Rb4Au2O(010) surface (C2/m), film thickness 4.3 Å; HISS+SOC (remark: doubtful: it includes the strain energy of another functional's geometry); surface energy 0.12 J/m2